DFT results

CsKCd2SPo2 (Cm), +3.6% biaxial strain in the (001) plane by DFT (r2SCAN) → volume 39 Å3/atom
cubic CaZrF<sub>6</sub> (Fm-3m), (001) biaxial strain, ε = +0.8% by DFT (PBEsol) → volume 20 Å3/atom